Crystal	Symmetry	Functional	Remark	Energy of mixing from WMoN2 and WCrN2 in the R3 structure [meV/atom]
W3Cr2MoN6	R3	r2SCAN	doubtful: the cell and its end members may not have kept one structure	12.45